Computed values

We ran ωB97M-V/SMD//B3LYP-D4 with no outer waters on [WOF$_{3}$(OH)(H$_{2}$O)]⁻(aq) (distorted O$_{h}$, 2S+1 = 2) and found that its spin population on W is 0.93.